An In atom (bonded to 5 O and 1 H; to 6 O without the defect; 1.87 Å from the defect) at interstitial H (charge -1; as H on metal; nearest metals Zn at 1.6 Å, In at 1.9 Å, Ga at 2.5 Å, Ga at 3.0 Å and Ga at 3.4 Å) in amorphous 1:1:2 indium-gallium-zinc oxide was studied in r2SCAN meta-GGA (remark: not checked against measurements; a learned potential made the glass; usually not the lowest form at this charge; includes a lasting rearrangement of the glass; without the cell's charged background, about 0.2 eV higher per unit of positive charge; with the core hole its sign may differ), where its initial-state ΔBE(In 1s) vs. the In mean in the defect-free film equals 0.08 eV and its initial-state chemical shift of the In 1s XPS binding energy from the same atom's defect-free value equals 0.36 eV.

An In atom (bonded to 5 O; 2.96 Å from the defect) at interstitial H (charge +1; as a hydroxyl; nearest metals Zn at 2.4 Å, Zn at 2.4 Å, Zn at 2.5 Å, Zn at 2.5 Å and In at 3.0 Å) in amorphous In-Zn oxide (In:Zn = 1:3) was studied in r2SCAN meta-GGA (remark: not checked against measurements; a learned potential made the glass; includes a lasting rearrangement of the glass; without the cell's charged background, about 0.2 eV higher per unit of positive charge; with the core hole its sign may differ), where its initial-state ΔBE(In 1s) vs. the In mean in the defect-free film equals -0.03 eV and its initial-state chemical shift of the In 1s XPS binding energy from the same atom's defect-free value equals 0.18 eV.

Within r2SCAN meta-GGA, an In atom (neighbours O at 2.07, 2.09, 2.10, 2.11 and 2.33 Å; nearest metal Ga at 2.99 Å; 2.66 Å from the defect) at interstitial H (charge +1; as a hydroxyl; nearest metals Ga at 2.3 Å, In at 2.4 Å, Ga at 2.5 Å, In at 2.7 Å and Ga at 2.8 Å) in amorphous In-Ga oxide (In:Ga = 1:5) (remark: not checked against measurements; a learned potential made the glass; without the cell's charged background, about 0.2 eV higher per unit of positive charge; with the core hole its sign may differ) is found to have an initial-state ΔBE(In 1s) vs. the In mean in the defect-free film of -0.14 eV and an initial-state chemical shift of the In 1s XPS binding energy from the same atom's defect-free value of 0.45 eV.

An In atom (bonded to 6 O; 2.53 Å from the defect) at interstitial H (charge +1; as a hydroxyl; nearest metals Zn at 2.4 Å, Zn at 2.4 Å, In at 2.5 Å, In at 2.6 Å and In at 2.7 Å) in amorphous 2:1:3 indium-gallium-zinc oxide was studied in r2SCAN meta-GGA (remark: not checked against measurements; a learned potential made the glass; without the cell's charged background, about 0.2 eV higher per unit of positive charge; with the core hole its sign may differ), where its initial-state ΔBE(In 1s) vs. the In mean in the defect-free film equals 0.02 eV and its initial-state chemical shift of the In 1s XPS binding energy from the same atom's defect-free value equals 0.25 eV.

An In atom (bonded to 6 O; 3.99 Å from the defect) at an O vacancy (charge 0; the missing O was bonded to 2 In and 2 Ga; nearest metals Ga at 1.3 Å, In at 1.9 Å, In at 2.2 Å, Ga at 2.6 Å and Ga at 3.6 Å) in amorphous InGaO_x (In/Ga = 1/1) was studied in r2SCAN meta-GGA (remark: not checked against measurements; a learned potential made the glass; with the core hole its sign may differ), where its initial-state ΔBE(In 1s) vs. the In mean in the defect-free film equals 0.28 eV and its initial-state chemical shift of the In 1s XPS binding energy from the same atom's defect-free value equals -0.02 eV.

An In atom (bonded to 6 O; 3.21 Å from the defect) at an O vacancy holding two H (charge +2; as one H on metal and a hydroxyl; the missing O was bonded to 2 In and 1 Zn; nearest metals In at 1.8 Å, Zn at 2.5 Å, Zn at 2.7 Å, In at 2.8 Å and Zn at 3.2 Å) in amorphous 2:1:2 indium-gallium-zinc oxide was studied in r2SCAN meta-GGA (remark: not checked against measurements; a learned potential made the glass; the structure isn't a minimum in HSE06; includes a lasting rearrangement of the glass; without the cell's charged background, about 0.2 eV higher per unit of positive charge; with the core hole its sign may differ), where its initial-state ΔBE(In 1s) vs. the In mean in the defect-free film equals 0.28 eV and its initial-state chemical shift of the In 1s XPS binding energy from the same atom's defect-free value equals 0.00 eV.

An In atom (bonded to 6 O; 3.71 Å from the defect) at interstitial H (charge -1; as H on metal; nearest metals Ga at 1.6 Å, Ga at 2.9 Å, In at 3.0 Å, Zn at 3.5 Å and Ga at 3.5 Å) in amorphous 3:2:1 indium-gallium-zinc oxide was studied in r2SCAN meta-GGA (remark: not checked against measurements; a learned potential made the glass; usually not the lowest form at this charge; without the cell's charged background, about 0.2 eV higher per unit of positive charge; with the core hole its sign may differ), where its initial-state ΔBE(In 1s) vs. the In mean in the defect-free film equals 0.03 eV and its initial-state chemical shift of the In 1s XPS binding energy from the same atom's defect-free value equals 0.06 eV.

An In atom (bonded to 5 O; 3.52 Å from the defect) at an O vacancy (charge +2; the missing O was bonded to 3 In and 1 Ga; nearest metals In at 2.1 Å, Ga at 2.4 Å, In at 2.5 Å, In at 2.7 Å and Ga at 3.3 Å) in amorphous InGaO_x (In/Ga = 3/1) was studied in r2SCAN meta-GGA (remark: not checked against measurements; a learned potential made the glass; without the cell's charged background, about 0.2 eV higher per unit of positive charge; with the core hole its sign may differ), where its initial-state ΔBE(In 1s) vs. the In mean in the defect-free film equals -0.01 eV and its initial-state chemical shift of the In 1s XPS binding energy from the same atom's defect-free value equals 0.02 eV.

Within r2SCAN meta-GGA, an In atom (neighbours O at 2.07, 2.07, 2.08, 2.13 and 2.23 Å; nearest metal Zn at 3.25 Å; 2.8 Å from the defect) at interstitial H (charge +1; as a hydroxyl; nearest metals Zn at 2.3 Å, In at 2.6 Å, In at 2.7 Å, In at 2.8 Å and In at 3.0 Å) in amorphous InZnO_x (In/Zn = 2/1) (remark: not checked against measurements; a learned potential made the glass; without the cell's charged background, about 0.2 eV higher per unit of positive charge; with the core hole its sign may differ) is found to have an initial-state ΔBE(In 1s) vs. the In mean in the defect-free film of -0.18 eV and an initial-state chemical shift of the In 1s XPS binding energy from the same atom's defect-free value of 0.39 eV.

Within r2SCAN meta-GGA, an In atom (neighbours O at 2.12, 2.15, 2.15, 2.17 and 2.19 Å; nearest metal Zn at 3.26 Å) in amorphous InZnO_x (In/Zn = 1/1) (quenched, defect-free, sample ID 7) (remark: not checked against measurements; a learned potential made the glass) is found to have an initial-state ΔBE(In 1s) vs. the In mean in the defect-free film of -0.14 eV.

An In atom (bonded to 5 O and 1 H; to 6 O without the defect; 2.09 Å from the defect) at an O vacancy holding one H (charge +1; as H on metal; the missing O was bonded to 2 In and 1 Ga; nearest metals Ga at 1.9 Å, In at 2.3 Å, In at 2.6 Å, In at 3.2 Å and In at 3.4 Å) in amorphous In-Ga oxide (In:Ga = 2:1) was studied in r2SCAN meta-GGA (remark: not checked against measurements; a learned potential made the glass; without the cell's charged background, about 0.2 eV higher per unit of positive charge; with the core hole its sign may differ), where its initial-state ΔBE(In 1s) vs. the In mean in the defect-free film equals 0.63 eV and its initial-state chemical shift of the In 1s XPS binding energy from the same atom's defect-free value equals 0.53 eV.

Within r2SCAN meta-GGA, an In atom (bonded to 4 O and 1 H; to 5 O without the defect; 1.35 Å from the defect) at an O vacancy with one H 2.1 Å away (charge -1; as H on metal; the missing O was bonded to 2 In, 1 Ga and 1 Zn; the metals nearest to the vacant site are In at 1.3 Å, In at 2.1 Å, Ga at 2.3 Å, Zn at 2.7 Å and Ga at 3.4 Å) in a-InGaZnO₄ (cooling rate 3 K/ps) (remark: not checked against measurements; a learned potential made the glass; metals trap two of the electrons, and in HSE06 such forms are almost never as stable as charge +1; without the cell's charged background, about 0.2 eV higher per unit of positive charge; with the core hole its sign may differ) is found to have an initial-state ΔBE(In 1s) vs. the In mean in the defect-free film of 0.18 eV and an initial-state chemical shift of the In 1s XPS binding energy from the same atom's defect-free value of 0.18 eV.

An In atom (bonded to 5 O and 1 H; to 5 O without the defect; 2.27 Å from the defect) at interstitial H (charge -1; as H on metal; nearest metals In at 1.8 Å, In at 2.3 Å, In at 2.5 Å, In at 3.1 Å and In at 3.1 Å) in amorphous InZnO_x (In/Zn = 5/1) was studied in r2SCAN meta-GGA (remark: not checked against measurements; a learned potential made the glass; usually not the lowest form at this charge; includes a lasting rearrangement of the glass; without the cell's charged background, about 0.2 eV higher per unit of positive charge; with the core hole its sign may differ), where its initial-state ΔBE(In 1s) vs. the In mean in the defect-free film equals 0.24 eV and its initial-state chemical shift of the In 1s XPS binding energy from the same atom's defect-free value equals 0.03 eV.

An In atom (bonded to 5 O; to 6 O without the defect; 3.90 Å from the defect) at interstitial H (charge -1; as a hydroxyl; nearest metals In at 2.6 Å, In at 2.7 Å, In at 2.7 Å, In at 2.8 Å and In at 2.9 Å) in amorphous In2O3 was studied in r2SCAN meta-GGA (remark: not checked against measurements; a learned potential made the glass; it may ionize in a larger cell; metals trap two of the electrons, and in HSE06 such forms are almost never as stable as charge +1; includes a lasting rearrangement of the glass; without the cell's charged background, about 0.2 eV higher per unit of positive charge; with the core hole its sign may differ), where its initial-state ΔBE(In 1s) vs. the In mean in the defect-free film equals -0.02 eV and its initial-state chemical shift of the In 1s XPS binding energy from the same atom's defect-free value equals 0.38 eV.

Within r2SCAN meta-GGA, an In atom (bonded to 6 O; 3.83 Å from the defect) at an O vacancy (charge +2; the missing O was bonded to 1 In and 2 Ga; nearest metals Ga at 2.4 Å, In at 2.5 Å, Ga at 2.5 Å, Zn at 2.9 Å and Zn at 3.3 Å) in amorphous In-Ga-Zn oxide (In:Ga:Zn = 1:3:2) (remark: not checked against measurements; a learned potential made the glass; without the cell's charged background, about 0.2 eV higher per unit of positive charge; with the core hole its sign may differ) is found to have an initial-state ΔBE(In 1s) vs. the In mean in the defect-free film of -0.26 eV and an initial-state chemical shift of the In 1s XPS binding energy from the same atom's defect-free value of -0.01 eV.

Within r2SCAN meta-GGA, an In atom (with a share of the trapped electrons; neighbours O at 2.07, 2.19, 2.24 and 2.32 Å; nearest metal Ga at 2.61 Å; 3.93 Å from the defect) at interstitial H (charge -1; as a hydroxyl; nearest metals Ga at 2.3 Å, Ga at 2.4 Å, Ga at 2.6 Å, Ga at 2.7 Å and Ga at 2.8 Å) in amorphous 1:4:1 indium-gallium-zinc oxide (remark: not checked against measurements; a learned potential made the glass; metals trap two of the electrons, and in HSE06 such forms are almost never as stable as charge +1; includes a lasting rearrangement of the glass; without the cell's charged background, about 0.2 eV higher per unit of positive charge; with the core hole its sign may differ) is found to have an initial-state ΔBE(In 1s) vs. the In mean in the defect-free film of -0.09 eV and an initial-state chemical shift of the In 1s XPS binding energy from the same atom's defect-free value of -0.20 eV.